compound  symmetry  system  method  remark  result
ZnPSeS2  C2/m  -  mTASK  -  harmonic mean of the directional hole effective masses 0.705 m₀
Rb2VF2Cl4  C2/m  S substituting for Cl (site 1 of 2), 1 in 16  r2SCAN+D3(BJ)-ATM  -  cell spin magnetic moment 3 Bohr magnetons; maximum local spin moment 0.799 Bohr magnetons
Ir5Co  P-62m  (10-10) surface, 4.0 Å film  r2SCAN  not the ground state  electronic density of states near the Fermi level (within about 0.2 eV) 1.077 states/eV per atom; near-E_F spin polarization -40.63 %; maximum local spin moment 2.135 Bohr magnetons
Pb2ZnO2Cl2  C2/m  sheet, 2 layers  TASK  -  electron affinity 1.55 eV